{"compound": "Zn_i near the a-Al2O3/a-InGa3Zn2O8 interface", "system": "5.8 Å into the amorphous InGa3Zn2O8 from interface 1, bonded to 3 O at charge +2", "method": "TASK", "remark": "one site in one model; shallow levels aren't counted", "thermodynamically stable charge state for all Fermi levels in the gap of amorphous InGa3Zn2O8 [e]": 2}
{"compound": "indium on the hafnium site near the interface of a-HfO2 on a-InGa3Zn2O8", "system": "a-HfO2 side, 5.7 Å from interface 2, site with 7 O nearest neighbors", "method": "TASK", "remark": "one site in one model; shallow levels aren't counted; includes a wider rearrangement of the stack", "thermodynamically stable charge state for all Fermi levels in the gap of amorphous InGa3Zn2O8 [e]": -1}